DFT results

| Compound | Symmetry | Theory | Calculated band gap E_g [eV] |
|---|---|---|---|
| BaPbSc4O8 | No. 216 | OFR2 | 2.43 |